Simulation summary

ZrSeTe in I212121, +1% uniaxial strain along [010], other dimensions held by M06-2X -> calculated lowest direct bandgap 4.206 eV, optical transition energy (median) 6.889 eV
AlCrRh4Ga2 in #123, P = 6 GPa by r2SCAN -> atomic volume 13.1 Å3/atom
La2CrRu3P4 in #115 by r2SCAN+SOC -> magnetic moment 0.30 μB per atom
SrMoO4 in #141 by HSE06 -> E_f -2.60 eV atom⁻¹; vs experiment: SrMoO4 (I41/a): formation enthalpy -370 kcal/mol, or -2.67 eV/atom (298 K)
Fe3Al in #225 by PBEsol+SOC -> DOS within ~0.2 eV of E_F 0.889 states/eV per atom, maximum atom-resolved spin moment 2.306 μ_B, magnitude of the largest atomic orbital magnetic moment 0.060 μ_B; vs experiment: ordered moment 2.14 μB (for Fe, Fe I site)
La3Ru2Ge3 in #12, same cell size and shape as La3Ru2Sn3 by r2SCAN -> θ_D^el 221.6 K
MnAlB in #12, +1.2% (001) biaxial strain by HISS -> atomic volume 10.1 Å3/atom
CsNaLaRuO6 in F-43m by PBEsol+DMFT -> largest paramagnetic-state d-shell local moment at long times 0.511 μ_B, largest instantaneous d-shell moment m_inst 1.763 μ_B, quasiparticle mass enhancement 1/Z 1.252